When CuZnP (space group F-43m, no. 216) is calculated with r²SCAN, of the electrons alone, at long wavelengths, the refractive index is 4.380 and the linear birefringence is 0.000. When P4S (space group Amm2, no. 38) is calculated with r²SCAN, of the electrons alone, at long wavelengths, the refractive index is 2.327 and the linear birefringence is 0.664. When kotoite-type Mg3(BO3)2 is calculated with r²SCAN, of the electrons alone, at long wavelengths, the refractive index is 1.658 and the linear birefringence is 0.019. Experimentally, it has a refractive index of 1.652 (single crystal, at 589 nm, least principal value). When Be(CN)2 (space group P-43m, no. 215) is calculated with r²SCAN, of the electrons alone, the refractive index is 1.536 and the linear birefringence is 0.000. When MoO3 (space group P31c) is calculated with r²SCAN, of the electrons alone, the refractive index is 2.191 and the linear birefringence is 0.246. Experiment gives MoO3 (Pnma) a refractive index of 2.3. We ran r²SCAN, of the electrons alone, at long wavelengths on BaPb2IF5 (space group P4/nmm, no. 129) and found that its refractive index is 1.958 and its linear birefringence is 0.134. When Tl3MoH5TeO9 (space group P1, no. 1) is calculated with r²SCAN, of the electrons alone, at long wavelengths, the refractive index is 1.974 and the linear birefringence is 0.062. When NbON (space group C2/m, no. 12) is calculated with r²SCAN, of the electrons alone, at long wavelengths, the refractive index is 2.826 and the linear birefringence is 0.302. We ran r²SCAN, of the electrons alone, at long wavelengths on CsAgZrS3 (space group Cmcm, no. 63) and found that its refractive index is 2.564 and its linear birefringence is 0.740. We ran r²SCAN, of the electrons alone, at long wavelengths on KCdF3 (space group P4/mbm, no. 127) and found that its refractive index is 1.496 and its linear birefringence is 0.009. Experimentally, KCdF3 (Pnma) has a refractive index of 1.46 (at 589 nm). We ran r²SCAN, of the electrons alone, at long wavelengths on BaC4O4 (space group C2/m) and found that its refractive index is 1.748 and its linear birefringence is 0.395. When ordered Na0.5Li0.5NO3 (space group P2_1/c, no. 14) is calculated with r²SCAN, of the electrons alone, at long wavelengths, the refractive index is 1.538 and the linear birefringence is 0.239. When BiTiSbO6 (space group P-31c, no. 163) is calculated with HSE06, of the electrons alone, at long wavelengths, the refractive index is 2.226 and the linear birefringence is 0.058. We ran r²SCAN, of the electrons alone, at long wavelengths on SmInO3 (space group P6_3cm, no. 185) and found that its refractive index is 2.036 and its linear birefringence is 0.021. When GaGeSiP (space group R3m, no. 160) is calculated with r²SCAN, of the electrons alone, the refractive index is 3.380 and the linear birefringence is 0.074. We ran r²SCAN, of the electrons alone, at long wavelengths on K2Pt3O4 (space group R-3m, no. 166) and found that its refractive index is 2.116 and its linear birefringence is 0.682.